Simulation summary

transition-state theory on rev-vdW-DF2//r2SCAN+rVV10 (no better than guessing on published processes) predicts that the initial uptake of tricarbonyl(1,3-cyclohexadiene)ruthenium with no inhibitor on pristine Ru(0001) compared to a-Ta₂O₅ with a surface OH density of 4.7 per nm² (precursor at 10 Pa) (remark: this method missed its lab check on sticking probabilities; first steps on ideal surfaces, not a film's selectivity; one patch of a glass that a learned potential made; the slab has a lower form; this approach missed its lab check on selectivity; uptake on Ru(0001) may be too high; uptake on Ta2O5 may be too low) has an orders of magnitude by which uptake on Ru(0001) is faster than on Ta₂O₅ at 150 °C of 14.2, an orders of magnitude by which uptake on Ru(0001) is faster than on Ta₂O₅ at 250 °C of 12.5 and an orders of magnitude by which uptake on Ru(0001) is faster than on Ta₂O₅ at 350 °C of 11.3.